Calculated properties

1. clean W(110) vs. amorphous HfO2 with 6.7 OH/nm², initial uptake of tetrakis(dimethylamido)hafnium after the inhibitor 1,3-dimethylimidazol-2-ylidene (100 Pa; a layer with a one-molecule gap in each cell wherever it stays), precursor at 10 Pa: transition-state theory on rev-vdW-DF2//r²SCAN+rVV10 (no better than guessing on published processes) (remark: this method missed its lab check on sticking probabilities; first steps on ideal surfaces, not a film's selectivity; one patch of a glass that a learned potential made; this approach missed its lab check on selectivity; uptake on W(110) is rough) log10 of the relative uptake rate on W(110) versus HfO2 at 150 °C -8.0, log10 of the relative uptake rate on W(110) versus HfO2 at 250 °C -8.5, log10 of the relative uptake rate on W(110) versus HfO2 at 350 °C -8.7